Computed values

DFT (r2SCAN) predicts that a random alloy of ScNi1.5Pd0.5Sn (space group Fm-3m) has a mean nearest-neighbor Sc–Ni bond distance of 2.72 Å, a mean nearest-neighbor Sc–Pd bond distance of 2.76 Å, a mean nearest-neighbor Ni–Sn bond distance of 2.71 Å and a mean nearest-neighbor Pd–Sn bond distance of 2.78 Å.